Simulation summary

| formula | system | theory | remark | result |
|---|---|---|---|---|
| short-circuited TiN(111)/Pca2_1-Hf$_{0.5}$Zr$_{0.5}$O$_2$(001)/TiN(111) heterostructure with each electrode terminated by its Ti plane | 8 cation planes thick, ordered alloy, rock-salt TiN strained to fit the film, abrupt single-domain model, polarization counted from cubic fluorite, with 1 O removed for each outermost cation at its top interface, polarized toward the top interface | RPBE on r²SCAN+rVV10 geometries | the same calculation in HSE06 missed its lab check; a band edge is near the Fermi level in r2SCAN+rVV10, so carriers may spill into the film; electrons in the film probably pin an interface's barrier | electron SBH at the interface on the head side of the polarization vector 0.10 eV |
| a shorted capacitor of polar (Pca21) HfO2 (001) between Ti-ended TiN(111) electrodes | 8 cation planes thick, rock-salt TiN strained to fit the film, abrupt single-domain model, polarization counted from cubic fluorite, with 1/2 O removed and 1/2 F added for each outermost cation at its top interface, polarized toward the top interface | PBEsol with a finer k-mesh on r²SCAN+rVV10 geometries | the same calculation in HSE06 missed its lab check | electron SBH at the interface on the tail side of the polarization vector 0.92 eV; electron SBH at the interface on the head side of the polarization vector 0.85 eV; p-type Schottky barrier with polarisation pointing away from the interface 3.46 eV; hole Schottky barrier height with polarization pointing toward the interface 3.53 eV |
| MFM capacitor at V = 0 (film: Pca21 Hf$_{0.5}$Zr$_{0.5}$O$_2$ (001), both electrodes: W (110)) | 8 cation planes thick, ordered alloy, bcc W strained to fit the film, abrupt single-domain model, polarization counted from cubic fluorite, with Sr in place of all the outermost cations and 1 O removed for each outermost cation at its top interface, polarized toward the top interface | PBEsol on r²SCAN+rVV10 geometries | the same calculation in HSE06 missed its lab check; the film became distorted at an interface | electron SBH at the interface on the tail side of the polarization vector 1.61 eV; electron SBH at the interface on the head side of the polarization vector 2.29 eV; p-type Schottky barrier with polarisation pointing away from the interface 2.47 eV; hole Schottky barrier height with polarization pointing toward the interface 1.79 eV |